A surface Ir atom (bonded to 9 Ir; 1.3 Å below the surface's top heavy atom; one of 4 alike) of (111) surface of iridium with 25% of its fcc hollows occupied by oxygen in a 2×2 superstructure was studied in r²SCAN ΔSCF on r²SCAN+rVV10 geometries, where its Ir 4f7/2 core-level binding energy (CLBE, Fermi-level reference, aligned to one measured peak) equals 60.08 eV, its Ir 4f7/2 CLS relative to the substrate component equals -0.73 eV, its Ir 4f7/2 XPS shift due to initial-state effects, measured from the substrate's own peak equals -0.71 eV and its relaxation contribution to the Ir 4f7/2 chemical shift with respect to the substrate peak equals -0.02 eV.